* PbSi3Ge8 (P1): AM05 (remark: doubtful: it includes the strain energy of another functional's geometry) energy of mixing from PbGe2 and SiGe2 in the Imm2 structure 24.05 meV/atom
* As2La3Te (Immm, No. 71): DFT (PBEsol) elastic Debye temperature 260.0 K
* CaMg2Pt2 (I4/mmm, No. 139): MACE-MPA-0 (machine-learned potential) lowest optical phonon at the zone centre (negative if imaginary) 77.55 cm⁻¹
* Ge5S2Se6Te2 (P3m1, No. 156): HSE06 hybrid DFT (remark: doubtful: it includes the strain energy of another functional's geometry) energy of formation -0.02 eV/atom
* NiP2Si (C2, No. 5): vdW-DF2 density of states within about 0.4 eV of the Fermi level 0.469 states/eV per atom
* O4SiSn (C2221, No. 20): DFT (PBEsol) (remark: doubtful) hole mass (harmonic mean over directions) 3.902 m_e
* wurtzite AsGa (P63mc, No. 186), +6.75% shear deformation between [0001] and [11-20]: MS-B86bl energy relative to the unstrained cell 12.79 meV/atom, shear stress 2.213 GPa
* Sc2S2Te (Immm), +4.5% biaxial strain in the (100) plane, other dimensions held: DFT-LDA calculated smallest direct gap 1.037 eV
* FeNbO4 (Pnc2, No. 30), using the ScNbO4 cell parameters: DFT (PBEsol) lowest optical phonon at the zone centre (negative if imaginary) 78.33 cm⁻¹
* AgAl5 (P2/m, No. 10): DFT (PBEsol) (remark: without LO-TO splitting) top optical phonon 322 cm-1
* NaCrTiS4 (Cm), at 2.5 GPa: DFT (PBEsol) lattice constant a 13.44 Å, lattice constant b 3.405 Å, lattice constant c 5.726 Å, density 3.212 g/cm³, mean distance to the nearest neighbour 2.394 Å
* AsGa5N2P2 (Imm2, No. 44): r2SCANh calculated smallest direct gap 1.367 eV
* Cl3Li6N (P-3m1, No. 164): DFT (PBEsol) lowest optical phonon at the zone centre (negative if imaginary) 86.27 cm⁻¹, mean electronic relative permittivity 3.562, mean lattice thermal conductivity at 300 K 2.169 W/(m K), lattice thermal conductivity across the c axis at 300 K 2.427 W/(m K), lattice thermal conductivity along the c axis at 300 K 1.652 W/(m K), mean lattice thermal conductivity at 300 K with a single isotope of each element 2.189 W/(m K)
* HgMgTe2 (P-4m2, No. 115), ε_biax = +1% in the (001) plane, all other strains zero: BLYP (remark: without LO-TO splitting) top optical phonon 235 cm-1
* ScHfZnIn (P4mm): PET-OMat-S (machine-learned potential) energy of formation -0.27 eV/atom
* Cl4In2KTl (P2/m, No. 10): SevenNet-0 (machine-learned potential) volume 33.3 Å³/atom
* Ge6O8Si (F-43m, No. 216), using the Sn6SiO8 cell parameters: DFT (PBEsol) lowest optical phonon at the zone centre (negative if imaginary) -143.8 cm⁻¹
* Al2N3Sc (Imm2, No. 44): DFT (PBEsol) static permittivity 10.5
* YMgRh2Ge2 (P-3m1): DFT (PBEsol) resistivity times mean free path, ρλ (in the basal plane) 11.89 10⁻¹⁶ Ω m², resistivity times mean free path, ρλ (along c) 14.93 10⁻¹⁶ Ω m², Poisson's ratio (Hill average) 0.290, longitudinal speed of sound in a polycrystal 5.057 km/s, transverse speed of sound in a polycrystal 2.749 km/s, elastic Debye temperature 354.7 K
* Se2TbTl (R-3m, No. 166): r2SCAN meta-GGA net moment 1.50 μB/atom
* As2Ba3Sb (P-62m, No. 189): PET-OMAD-S+D3(BJ) (machine-learned potential) energy of formation -1.01 eV/atom
* CuPRu (F-43m, No. 216), using the RuPdP cell parameters: optB88-vdW density of states within about 0.2 eV of the Fermi level 0.571 states/eV per atom, mean Fermi velocity 5.603 10⁵ m/s
* AcNaPb2SSe3 (Immm, No. 71): r2SCAN meta-GGA (remark: doubtful) mean electronic relative permittivity 10.25, long-wavelength refractive index (mean over directions) 3.201
* Al3CuNi2 (P2/m, No. 10): PET-OMat-S (machine-learned potential) volume 12.4 Å³/atom
* In8Mg (I4/mmm, No. 139): HSE06 hybrid DFT (remark: without LO-TO splitting) top optical phonon 150 cm-1
* antiperovskite Co3InN: DFT (PBEsol) energy of formation -0.13 eV/atom
* Cl6LiSrTl (P312, No. 149): r2SCAN meta-GGA mean electron mass 0.64 m_e
* NiRu3 (P-6m2, No. 187): HSE06 hybrid DFT calculated band gap 0.00 eV
* AgAlTe2 (P42/m): r2SCAN0 calculated smallest direct gap 3.902 eV; vs measured: AgAlTe2 (I-42d): band gap 2.27 eV
* LuMo5 (P4/mmm): DFT (PBEsol) lowest optical phonon at the zone centre (negative if imaginary) 72.91 cm⁻¹
* Hg3S8Zn5 (P3m1, No. 156): PET-OMat-S (machine-learned potential) bulk modulus 59 GPa
* Cu3Ni2Zn (P6/mmm, No. 191): DFT (PBEsol) volume 12.4 Å³/atom